DFT results

DFT-PBEsol gives a (1 1 0)-oriented bcc tungsten surface (9.0 Å film) a mean nearest-neighbor separation of 2.672 Å, a film thickness (nucleus to nucleus) of 6.559 Å and a shortest interatomic distance of 2.672 Å.
rVV10 predicts that a 2D form of GeGaSbTe4 in R3m (1 layer) has a mean nearest-neighbor separation of 2.904 Å, a distance between the outermost atomic planes of 11.14 Å and a cell parameter a of 4.147 Å.